{"compound": "substitutional Co on Si sites at the (113) twin boundary of C54-TiSi2", "system": "one solute atom per 0.72 nm², substituted for Si lying 0.4 Å from the boundary plane, a and c taken as the shortest and longest axes", "method": "r2SCAN meta-GGA", "remark": "not checked against measurements; the solute relaxes over 1 Å off that site", "segregation energy relative to a substitutional site in bulk TiSi2 (negative = favorable segregation) [eV]": -1.82}
{"compound": "B substituting for Si at the coincidence interface of C54 TiSi2(001) with N-terminated wurtzite AlN(000-1)", "system": "1 solute per 0.79 nm², 4:9 surface-cell coincidence, twist 0.1°, AlN strain 2.5% and 1.9%, axes set so that a < b < c", "method": "r2SCAN meta-GGA", "remark": "not checked against measurements; an idealized interface, with no sites tried inside the AlN; a lower, rearranged form isn't counted; the solute relaxes over 1 Å off that site", "ΔE_seg for the lowest-energy segregation site, bulk TiSi2 substitutional reference (negative = attractive) [eV]": -1.33}